Computed values

At the r2SCAN on HSE06 geometries level, manganese on the aluminum site in alpha-Al2O3 in R-3c (charge 0, spin 2, about C1 symmetry, nucleus: O with 3 Al at 1.83 to 1.97 Å and 1 Mn at 2.07 Å, 2.07 Å from the atom with the most spin) (remark: in a test radical the isotropic part was over 25% off the all-electron value) shows a ¹⁷O isotropic hyperfine coupling constant of -11.3 MHz and an anisotropic ¹⁷O hyperfine coupling constant b (A∥ = a + 2b) of -1.80 MHz.
At the hybrid DFT (HSE06) level, a pair made of lanthanum on the hafnium site and niobium on the hafnium site in monoclinic HfO2 (charge +2, spin 1, about C1 symmetry, nucleus: O with 2 Hf at 2.04 to 2.09 Å, 1 O at 2.09 Å and 1 La at 2.35 Å, 6.05 Å from the atom with the most spin) shows a ¹⁷O isotropic hyperfine coupling constant of -29.4 MHz, an anisotropic ¹⁷O hyperfine coupling constant b (A∥ = a + 2b) of -38.3 MHz, a ¹⁷O quadrupolar coupling constant CQ of -7.59 MHz, an asymmetry parameter of the electric-field-gradient (EFG) tensor of 0.33, a N↑ − N↓ in the atom's Voronoi cell of 0.460 electrons and a s-orbital spin population in the atom's PAW sphere of 0.010 electrons.
According to hybrid DFT (HSE06), a pair made of lithium on the magnesium site and nitrogen on the oxygen site in MgO (charge +1, spin 1/2, about C1 symmetry, nucleus: O with 6 Mg at 2.09 to 2.14 Å, 2.79 Å from the atom with the most spin) (remark: this charge is never the stable one) has a ¹⁷O isotropic hyperfine coupling constant of -0.93 MHz, an anisotropic ¹⁷O hyperfine coupling constant b (A∥ = a + 2b) of -2.42 MHz, a ¹⁷O quadrupolar coupling constant CQ of -0.77 MHz, an asymmetry parameter of the electric-field-gradient (EFG) tensor of 0.69, a N↑ − N↓ in the atom's Voronoi cell of 0.012 electrons and a site-projected net spin of p character (PAW sphere) of 0.010 electrons.
At the hybrid DFT (HSE06) level, Mo on Zr's site in monoclinic ZrO2 in P21/c (charge -1, spin 3/2, about C1 symmetry, nucleus: O with 3 Zr at 2.09 to 2.16 Å, 2.73 Å from the atom with the most spin) shows a ¹⁷O isotropic hyperfine coupling constant of -10.7 MHz, an anisotropic ¹⁷O hyperfine coupling constant b (A∥ = a + 2b) of -1.64 MHz, a ¹⁷O quadrupolar coupling constant CQ of 1.64 MHz, an asymmetry parameter of the electric-field-gradient (EFG) tensor of 0.42, a N↑ − N↓ in the atom's Voronoi cell of 0.046 electrons and a s-orbital spin population in the atom's PAW sphere of 0.004 electrons.
At the PBEsol on HSE06 geometries level, interstitial O next to interstitial O in cubic Y2O3 in Ia-3 (charge -1, spin 1/2, about C1 symmetry, nucleus: O with 1 O at 1.46 Å and 3 Y at 2.29 to 2.40 Å, part of the defect, 4.46 Å from the atom with the most spin) (remark: this charge is never the stable one) shows a ¹⁷O isotropic hyperfine coupling constant of -1.34 MHz, an anisotropic ¹⁷O hyperfine coupling constant b (A∥ = a + 2b) of -1.39 MHz, a ¹⁷O quadrupolar coupling constant CQ of -17.6 MHz and a N↑ − N↓ in the atom's Voronoi cell of 0.008 electrons.
At the PBEsol on HSE06 geometries level, a pair made of nitrogen on the oxygen site and nitrogen on the oxygen site in alpha-quartz GeO2 (charge +1, spin 1/2, about C1 symmetry, nucleus: O with 2 Ge at 1.73 to 1.75 Å, 2.72 Å from the atom with the most spin) shows a ¹⁷O isotropic hyperfine coupling constant of -24.3 MHz, an anisotropic ¹⁷O hyperfine coupling constant b (A∥ = a + 2b) of -2.17 MHz, a ¹⁷O quadrupolar coupling constant CQ of -7.35 MHz and a N↑ − N↓ in the atom's Voronoi cell of 0.015 electrons.
At the DD-PBE0 on HSE06 geometries level, a pair made of iron on the gallium site and magnesium on the gallium site in β-Ga2O3 (charge -1, spin 5/2, on the Ga site with 6 O at a mean 2.00 Å and the Ga site with 6 O at a mean 2.00 Å, about C1 symmetry, nucleus: O with 2 Ga at 1.84 to 1.97 Å, 1 Fe at 2.07 Å and 1 Mg at 2.14 Å, 2.07 Å from the atom with the most spin) shows a ¹⁷O isotropic hyperfine coupling constant of -11.0 MHz, an anisotropic ¹⁷O hyperfine coupling constant b (A∥ = a + 2b) of -2.58 MHz and a N↑ − N↓ in the atom's Voronoi cell of 0.084 electrons.
At the PBEsol on HSE06 geometries level, a pair made of silver on the zinc site and interstitial lithium in ZnO (charge +1, spin 1/2, about Cs symmetry, nucleus: O with 3 Zn at 1.96 to 2.03 Å and 1 Ag at 2.04 Å, 2.04 Å from the atom with the most spin) shows a ¹⁷O isotropic hyperfine coupling constant of -8.33 MHz, an anisotropic ¹⁷O hyperfine coupling constant b (A∥ = a + 2b) of -20.5 MHz, a ¹⁷O quadrupolar coupling constant CQ of -1.40 MHz and a N↑ − N↓ in the atom's Voronoi cell of 0.127 electrons.
At the r2SCAN on HSE06 geometries level, a pair made of lanthanum on the hafnium site and an oxygen vacancy in ordered Hf0.5Zr0.5O2 in Pc (polar orthorhombic phase, Hf and Zr in alternate (001) planes, charge 0, spin 1/2, on the O site with 2 Hf and 1 Zr at a mean 2.11 Å, about C1 symmetry, nucleus: O with 2 Hf at 2.03 to 2.24 Å and 1 Zr at 2.15 Å, 4.02 Å from the atom with the most spin) (remark: in a test radical the isotropic part was over 25% off the all-electron value) shows a ¹⁷O isotropic hyperfine coupling constant of -8.65 MHz and an anisotropic ¹⁷O hyperfine coupling constant b (A∥ = a + 2b) of -2.26 MHz.
According to DD-PBE0 on HSE06 geometries, Al on Si's site in ZrSiO4 in I41/amd (charge +1, spin 1, about C2 symmetry, nucleus: O with 1 Si at 1.63 Å and 2 Zr at 2.13 to 2.32 Å, 2.79 Å from the atom with the most spin, mean of 2 alike) (remark: a lower, rearranged state exists) has a ¹⁷O isotropic hyperfine coupling constant of -2.93 MHz, an anisotropic ¹⁷O hyperfine coupling constant b (A∥ = a + 2b) of -3.24 MHz, a ¹⁷O quadrupolar coupling constant CQ of 3.00 MHz and a N↑ − N↓ in the atom's Voronoi cell of 0.035 electrons.
According to PBEsol on HSE06 geometries, a pair made of aluminum on the titanium site and yttrium on the titanium site in anatase (TiO2) (charge -1, spin 1/2, about Cs symmetry, nucleus: O with 1 Al at 1.89 Å and 2 Ti at 1.89 to 1.99 Å, 2.64 Å from the atom with the most spin, mean of 2 alike) (remark: this charge is never the stable one) has a ¹⁷O isotropic hyperfine coupling constant of -7.50 MHz, an anisotropic ¹⁷O hyperfine coupling constant b (A∥ = a + 2b) of -10.2 MHz, a ¹⁷O quadrupolar coupling constant CQ of -1.00 MHz and a N↑ − N↓ in the atom's Voronoi cell of 0.064 electrons.
According to DD-PBE0 on HSE06 geometries, a pair made of arsenic on the silicon site and hafnium on the silicon site in quartz (SiO2) in P3221 (charge 0, spin 1/2, about C1 symmetry, nucleus: O with 1 Si at 1.62 Å and 1 As at 1.79 Å, 1.79 Å from the atom with the most spin) (remark: this charge is never the stable one) has a ¹⁷O isotropic hyperfine coupling constant of -145 MHz, an anisotropic ¹⁷O hyperfine coupling constant b (A∥ = a + 2b) of -31.8 MHz, a ¹⁷O quadrupolar coupling constant CQ of -6.72 MHz and a N↑ − N↓ in the atom's Voronoi cell of 0.185 electrons.